We ran r²SCAN on monoclinic K2ZrSe3 (C2/m) and found that its volume is 35.2 Å³/atom.

We ran r²SCAN on tetragonal BaZn2Ge2 (I4/mmm) and found that its highest Γ-point phonon frequency without LO–TO splitting is 209 cm-1, its lowest optical phonon frequency is 38 cm-1 and its ν(Ba) for oscillation in unison with its own images is 88 cm-1.

We ran r²SCAN+rVV10 on monoclinic TlNbOI4 (C2) and found that its lowest zone-center optical phonon frequency is 28 cm-1 and its ω_max(Γ) with LO–TO splitting is 734 cm-1.

We ran PBEsol on Mg2PtCu (Fm-3m) and found that its volume is 15.2 Å³/atom.